Calculated properties

According to HISS, MgZn₄Se₃Te₂ (R3m) has a computed energy band gap of 1.96 eV.
At the r2SCAN+D3(BJ)-ATM level, Sr₃Sc₂O₆ (I4/mmm) (remark: doubtful: it includes the strain energy of another functional's geometry) shows a heat of formation of -3.43 eV per atom.
According to HSE, GaAl₅P₃Sb₃ (Pmm2) has a computed energy band gap of 0.78 eV.
At the r2SCAN+SOC level, Mg₃CuS₃Se (Cm) shows an atomic volume of 22.2 A^3/atom.
According to r²SCAN, AgAlSe₂ (silver aluminium selenide) (P3m1) (uniaxial [11̄00] strain of +1.5%) (remark: without LO-TO splitting) has a highest Γ-point phonon frequency of 360 cm-1.
According to BLYP, FeMn₄Ni₄ (I4/mmm) (remark: not the ground state; doubtful: it includes the strain energy of another functional's geometry) has a heat of formation of 0.09 eV per atom.
At the GGA-PBEsol level, MgHfIrAl (F4̄3m) shows a computed lowest direct band-gap energy E_dir of 1.366 eV.
At the PBEsol+D4 level, Na2Li4PSb (Pmm2) (remark: doubtful: it relaxed to a cell whose proportions differ from the given one's by over 8%) shows a lowest Γ-point phonon frequency excluding acoustic modes (imaginary reported as negative) of 78.76 cm-1, a relative permittivity εr (electronic contribution, averaged over directions) of 7.994 and a long-wavelength refractive index n∞ averaged over polarisation directions of 2.827.
At the r²SCAN level, TaCoGe (P4/nmm) (remark: without LO-TO splitting) shows a highest Γ-point phonon frequency of 323 cm-1.
According to r2SCAN+D3(BJ), BaLaSi₂Ge₂ (P3̄m1) (remark: doubtful: it includes the strain energy of another functional's geometry) has a heat of formation of -0.59 eV per atom.
According to HSE, CuBiTe (Pmn2₁) has a computed energy band gap of 0.00 eV.
According to PBEsol+D3(BJ), Ga₄Pb (I4/m) (in the unit cell of Al₄Pb) has an electronic DOS in a window of about ±0.2 eV centered on the Fermi energy of 0.407 states/eV per atom.